Simulation summary

SnGeSeTe [Pmc21]; rev-vdW-DF2; energy of formation -0.23 eV per atom
rhombohedral NbTiCN [R3m, no. 160], neutral N vacancy defect (VN), 28-atom supercell; r²SCAN; mean outward shift of the defect site's first shell of neighbours 0.068 Å; largest shift of a host atom 0.096 Å
scheelite-type zirconium silicate, neutral Zr vacancy defect (VZr), 24-atom host supercell, chemical potentials taken from the elemental phases; PET-OMat-S (machine-learned potential); defect formation energy 16.29 eV
trigonal AlGaInSb3 [P3m1, no. 156], neutral Al on the Ga site (AlGa), 24-atom host supercell, chemical potentials taken from the elemental phases; PET-OMAD-S+D3(BJ) (machine-learned potential); defect formation energy 0.06 eV
ZrTiN2 [R-3m], V substituting for Ti, 25% V; GGA-PBEsol; lattice constant a 3.101 Å; lattice constant c 15.07 Å; mean distance from the doped site to its 6 nearest neighbours 2.139 Å; change in volume per atom -0.880 %
SnAuCu, (001) film, film thickness ca. 13 Å, Miller indices {001} referred to the underlying tetragonal lattice; r²SCAN; density of states within about 0.2 eV of the Fermi level 0.388 states/eV per atom
Ga2Al2SnO8 [C2/m]; GGA-PBE; bulk modulus 148 GPa
rhombohedral In2PSb [R3m, no. 160]; SevenNet-l3i5 (machine-learned potential); shear modulus (Hill average) 18.90 GPa; Young's modulus (Hill average) 49.48 GPa; elastic constant C11 68.25 GPa; elastic constant C12 29.94 GPa; elastic constant C13 27.97 GPa; elastic constant C33 80.48 GPa
hexagonal NbTaN2 [P-6, no. 174], N-site H (HN), 1 of 18 replaced; r²SCAN; density of states within about 0.4 eV of the Fermi level 0.177 states/eV per atom
Zr3Nb2Ga3 [P63/mcm], Zn substituting for Ga, 1 in 12; GGA-PBEsol; substitution energy 1.12 eV
monoclinic Li3NaC2O6 [C2/m, no. 12]; GGA-PBE; energy of formation -1.79 eV per atom
Ta6SnPb [Pm-3]; GGA-PBEsol; density 15.86 g/cm³; mean distance to the nearest neighbour 2.703 Å; lattice constant a 5.287 Å; mean distance from Sn to its 12 nearest neighbours 2.950 Å; mean distance from Pb to its 12 nearest neighbours 2.961 Å